First-principles data

| crystal | space group | case | theory | remark | result |
|---|---|---|---|---|---|
| orthorhombic MoWSe4 | Pmmn | - | GLLB-SC | - | hole mass (harmonic mean over directions) 0.950 m_e |
| rhombohedral germanium selenide | - | 2D form, 2 layers thick | rev-vdW-DF2 | - | hole mass (harmonic mean over directions) 1.402 m_e |
| monoclinic ZnMgH3F | Cm | - | DFT-PBE | - | hole mass (harmonic mean over directions) 0.720 m_e |
| Ga2AsBr | Pmn21 | - | rev-vdW-DF2 | - | hole mass (harmonic mean over directions) 1.111 m_e; highest zone-centre vibration of the computed cell 284.6 cm⁻¹ |
| monoclinic ZnCd2MgS3O | Pm | - | DFT-PBE | - | hole mass (harmonic mean over directions) 0.510 m_e; shear modulus (Hill average) 16.01 GPa; Young's modulus (Hill average) 42.95 GPa; highest zone-centre vibration of the computed cell 449.3 cm⁻¹; energy of mixing from MgCd2ZnO4 and MgCd2ZnS4 in the Amm2 structure 41.21 meV/atom; Poisson's ratio (Hill average) 0.341 |
| orthorhombic Ti4La2NaKO12 | Imm2 | - | SCAN | doubtful | hole mass (harmonic mean over directions) 1.260 m_e |
| monoclinic Al3InAs3Sb | Cm | - | DFT-r2SCAN | - | hole mass (harmonic mean over directions) 0.214 m_e; highest zone-centre vibration of the computed cell 356.3 cm⁻¹ |
| cubic AgCs3Cl4 | Pm-3m | - | DFT-PBEsol | doubtful | hole mass (harmonic mean over directions) 1.332 m_e |
| rhombohedral MoSeTe | R3m | - | r²SCAN+D3(BJ) | - | hole mass (harmonic mean over directions) 1.063 m_e |
| rhombohedral ZrHf3Zn4O12 | R3 | - | DFT-PBEsol | - | hole mass (harmonic mean over directions) 2.734 m_e; energy of mixing from ZnZrO3 and ZnHfO3 in the R3c structure 0.356 meV/atom |
| trigonal CdPbSSe | P3m1 | - | DFT-r2SCAN | - | hole mass (harmonic mean over directions) 0.540 m_e |
| gallium selenide (GaSe) | - | 2D form | r²SCAN+D4 | - | hole mass (harmonic mean over directions) 3.173 m_e |